First-principles data

Q: What does r²SCAN give for Ti6CuGa5 intermetallic (space group Cmmm)?
A: The formation energy per atom is -0.47 eV atom⁻¹.

Task: estimate the r²SCAN result for BaAu2In3 intermetallic (space group C2/m).
Answer: formation energy per atom -0.57 eV atom⁻¹

Task: estimate the r2SCAN+rVV10 result for the lithium silver bromide Li2AgBr3 (space group Imm2).
Answer: formation energy per atom -1.27 eV atom⁻¹

As measured, Re2Y (P63/mmc) has a formation enthalpy of -32.45 kcal/mol, or -0.4691 eV/atom (298 K).
Task: estimate the r²SCAN result for C14 Laves phase Re2Y.
Answer: formation energy per atom -0.23 eV atom⁻¹

Task: estimate the r2SCAN+rVV10 result for the potassium bismuth magnesium selenide KBiMgSe3 (space group P21/m).
Answer: formation energy per atom -1.06 eV atom⁻¹

Task: estimate the r²SCAN result for MgGaSn (space group P-1).
Answer: formation energy per atom -0.02 eV atom⁻¹

Task: estimate the r²SCAN result for SrRh2Zn5 intermetallic (space group Immm).
Answer: formation energy per atom -0.33 eV atom⁻¹

Task: estimate the r2SCAN+rVV10 result for LaHfBi3 intermetallic (space group Pbcm).
Answer: formation energy per atom -0.66 eV atom⁻¹